Calculated properties

According to GGA-PBEsol, B_C in orthorhombic tungsten hemicarbide (1 in 8) has a lattice constant a of 4.710 Å, a lattice constant b of 6.053 Å, a lattice constant c of 5.205 Å, a mean distance from the doped site to its 6 nearest neighbours of 2.134 Å and a change in volume per atom of 0.565 %. According to GGA-PBE, MoAl₂ in P4/mmm (under +0.75% of biaxial strain in the (001) plane) has a lattice constant a of 4.598 Å and a lattice constant c of 2.751 Å. At the rev-vdW-DF2 level, Mg substituting for Li in LiOH in P4/nmm (1 in 16) shows a lattice constant a of 3.600 Å and a mean distance from the doped site to its 4 nearest neighbours of 1.970 Å. At the r²SCAN level, CdHgTe₂ in P4̄m2 shows a lattice constant a of 4.648 Å and a lattice constant c of 6.560 Å. According to GGA-PBE, 4H-carborundum in P6₃mc has a lattice constant a of 3.094 Å, a lattice constant c of 10.13 Å, a density of 3.171 g/cm³, a mean distance to the nearest neighbour of 1.894 Å and a mean distance from C to its 4 nearest neighbours of 1.896 Å. In the lab, it shows a = 3.08, c = 10.082 Å (4H, 298 K) and a density of 3.21 g/cm³ (4H). At the GGA-PBE level, S_N in trigermanium tetranitride (Ge₃N₄) in I4̄3d (1 in 16) shows a lattice constant a of 7.000 Å, a mean distance from the doped site to its 3 nearest neighbours of 2.264 Å and a change in volume per atom of 5.632 %. According to GGA-PBEsol, Ti₂SiGe₃ in P2/c has a lattice constant a of 4.933 Å, a lattice constant b of 8.446 Å, a lattice constant c of 4.994 Å, a density of 6.269 g/cm³, a mean distance to the nearest neighbour of 2.589 Å and a β of the conventional cell of 119.5 °. According to PBE+D3(BJ), Br_Te (site 1 of 2) in WMo₃Se₆Te₂ in P3m1 (1 in 6) has a lattice constant a of 3.320 Å, a lattice constant c of 25.99 Å, a mean distance from the doped site to its 3 nearest neighbours of 2.612 Å and a change in volume per atom of -0.716 %. At the GGA-PBEsol level, WMo₃ in P4/mmm shows a lattice constant a of 3.136 Å, a lattice constant c of 6.279 Å, a density of 12.68 g/cm³, a mean distance to the nearest neighbour of 2.716 Å and a shortest distance between two atoms of 2.714 Å. At the GGA-PBEsol level, Ba2HF3 in R3m shows a lattice constant a of 4.369 Å and a lattice constant c of 21.38 Å. According to r²SCAN, Be₃Te₂S in Cc has a lattice constant a of 6.613 Å, a lattice constant b of 11.45 Å and a lattice constant c of 6.601 Å. At the GGA-PBEsol level, Mn4Si3Ge in R3 shows a lattice constant a of 6.364 Å and a lattice constant c of 7.867 Å. At the GGA-PBEsol level, Al_Si in GeSiO₄ in C222₁ (1 in 4) shows a lattice constant a of 7.197 Å, a lattice constant b of 7.189 Å, a lattice constant c of 7.033 Å, a mean distance from the doped site to its 4 nearest neighbours of 1.747 Å and a change in volume per atom of 3.956 %. At the GGA-PBE level, Sc₂AlN₃ in Immm shows a lattice constant a of 3.082 Å, a lattice constant b of 4.453 Å, a lattice constant c of 9.223 Å, a density of 4.169 g/cm³, a mean distance to the nearest neighbour of 2.141 Å and a shortest distance between two atoms of 2.109 Å. At the GGA-PBE level, B_Ge in Ge₃Si₃N₈ in P6̄ (1 in 6) shows a lattice constant a of 7.832 Å, a lattice constant c of 2.983 Å, a mean distance from the doped site to its 4 nearest neighbours of 1.617 Å and a change in volume per atom of -3.887 %. At the GGA-PBE level, I_S (site 4 of 5) in zinc(II) sulfide (ZnS) in Cm (1 in 15) shows a lattice constant a of 6.765 Å, a lattice constant b of 3.905 Å, a lattice constant c of 16.20 Å, a mean distance from the doped site to its 4 nearest neighbours of 2.818 Å and a change in volume per atom of 5.103 %.